First-principles data

Task: estimate the PBE result for NbTaC2 [R-3m, #166].
Answer: density of states within about 0.2 eV of the Fermi level 0.330 states/eV per atom and mean Fermi velocity 7.618 10⁵ m/s

Q: What does PBEsol give for B4N3As [Pmm2, #25] (biaxial ε_∥ = -0.5%, (100) plane)?
A: The density of states within about 0.2 eV of the Fermi level is 0.041 states/eV per atom, the energy relative to the unstrained cell is 0.979 meV/atom and the mean in-plane stress, positive in tension is -3.498 GPa.

Task: estimate the PBE result for TaWC2 [R-3m] (+2.4% uniaxial strain along [1-100]) (remark: doubtful: the k-mesh, or the interpolation on it, may be too coarse).
Answer: density of states within about 0.2 eV of the Fermi level 0.394 states/eV per atom

Task: estimate the PBEsol result for antiperovskite InLa3N [Pm-3m, #221] (biaxial ε_∥ = +1.2%, (001) plane).
Answer: density of states within about 0.2 eV of the Fermi level 0.519 states/eV per atom, energy relative to the unstrained cell 3.473 meV/atom and mean in-plane stress, positive in tension 1.809 GPa

Q: What does r2SCAN give for InBAs2 [R3m] (on the lattice of InBP2)?
A: The density of states within about 0.2 eV of the Fermi level is 0.087 states/eV per atom.

Task: estimate the PBE result for ZrWTe8 [P422].
Answer: density of states within about 0.2 eV of the Fermi level 0.305 states/eV per atom

Task: estimate the PBEsol result for AlTaZrC [P-3m1, #164].
Answer: density of states within about 0.2 eV of the Fermi level 0.331 states/eV per atom

Task: estimate the PBEsol result for Ag2SrSi2 [I4/mmm, #139] (biaxial ε_∥ = +2%, (001) plane).
Answer: density of states within about 0.2 eV of the Fermi level 0.314 states/eV per atom and mean in-plane stress, positive in tension 2.276 GPa

Task: estimate the PBEsol result for ThPb3 [Pm-3m] (remark: doubtful).
Answer: density of states within about 0.2 eV of the Fermi level 0.846 states/eV per atom and mean Fermi velocity 5.491 10⁵ m/s

Q: What does PBE give for InZnMn6C2 [P4/mmm, #123]?
A: The density of states within about 0.2 eV of the Fermi level is 0.940 states/eV per atom, the spin polarisation near the Fermi level is -43.08 % and the largest spin moment on one atom is 1.865 μB.

Q: What does LAK give for SnPbTe2 [Pmma, #51] (biaxial ε_∥ = +0.5%, (001) plane) (remark: doubtful)?
A: The density of states within about 0.2 eV of the Fermi level is 0.062 states/eV per atom.

Q: What does PBEsol give for TiWO4 [Imm2, #44] (biaxial ε_∥ = +3.6%, (001) plane)?
A: The density of states within about 0.2 eV of the Fermi level is 0.294 states/eV per atom and the mean in-plane stress, positive in tension is 6.877 GPa.

Task: estimate the r2SCAN result for GeSiCSn [Cm, #8] (10 GPa).
Answer: density of states within about 0.2 eV of the Fermi level 0.285 states/eV per atom

Task: estimate the optB88-vdW result for InSb [P4/nmm] (remark: doubtful).
Answer: density of states within about 0.2 eV of the Fermi level 0.511 states/eV per atom and mean Fermi velocity 7.650 10⁵ m/s

Task: estimate the rev-vdW-DF2 result for MnBN2 [P-3m1, #164] (8 GPa).
Answer: density of states within about 0.2 eV of the Fermi level 0.531 states/eV per atom, spin polarisation near the Fermi level -34.17 % and largest spin moment on one atom 0.321 μB

Task: estimate the PBE+D3(BJ) result for ReMoSSe3 [P3m1].
Answer: density of states within about 0.2 eV of the Fermi level 0.457 states/eV per atom